Calculated properties

formula  symmetry  theory  formation energy from the elements [eV atom⁻¹]  measured
Br₄Cs₂I₂Nb  No. 139  r2SCAN+rVV10  -1.45  -
Ca₂S₄U  No. 55  r²SCAN  -2.16  -
AgCr₂O₇Sc  No. 5  r2SCAN+U  -2.03  -
Ca₂PtZn₇  No. 115  r²SCAN  -0.37  -
Ge₂PtRhSr  No. 129  r²SCAN  -0.85  -
Fe4P6ON12  I-43m  r²SCAN  -0.54  -
Co₂Si₂Y₃  No. 57  r²SCAN  -0.58  -
Gd₃O₁₀U₂  No. 8  r2SCAN+U  -3.69  -
CoGaLa  No. 12  r²SCAN  -0.40  -
Ti4CrBi2  I4/mcm  r²SCAN  -0.23  -
Br₈Fe₂KLi  No. 147  r2SCAN+U+rVV10  -1.05  -
Li₂PuSe₆Zr₂  No. 12  r²SCAN  -1.62  -
MgNi5  Cmmm  r²SCAN  -0.01  -
Nb₃SnV₈  No. 156  r²SCAN  -0.04  -
AuPtTi  No. 129  r²SCAN  -0.78  -
C₁₃H₁₅BrO₃  No. 4  r2SCAN+rVV10  -0.19  -
F₈Pu₂Zn  No. 12  r2SCAN+U  -3.70  -
Sc4PtGaO  Cmcm  r²SCAN  -1.51  -
Mg3Ni2PtIn3  P-62m  r²SCAN  -0.30  -
As₂Ni₁₃  No. 2  r²SCAN  -0.03  -
Cs₂Ni₂PtSe₄  No. 69  r2SCAN+rVV10  -0.79  -
Sr2SnSe4  P21/c  r2SCAN+rVV10  -1.52  -
SrRh4As12  Im-3  r²SCAN  -0.55  -
Se₅TeTl₄  No. 87  r2SCAN+rVV10  -0.28  -
Ga₂NbTi₃  No. 164  r²SCAN  -0.47  -
Rb2GaPu3O12  C2/m  r²SCAN  -2.40  -
BaGaPt  No. 198  r²SCAN  -0.92  -
RhTi  No. 123  r²SCAN  -0.79  RhTi (phase not stated): formation enthalpy = -143 kJ/mol (calorimetry at 1400 K, high-temperature mixing calorimetry)
AgAl₄Ge₂La  No. 166  r²SCAN  -0.36  -
Ba2PbUO6  Fm-3m  r²SCAN  -2.83  -
Cl₃FGe  No. 36  r2SCAN+rVV10  -1.49  -
C₇H₁₄BiNO₂S₂  No. 4  r2SCAN+rVV10  -0.29  -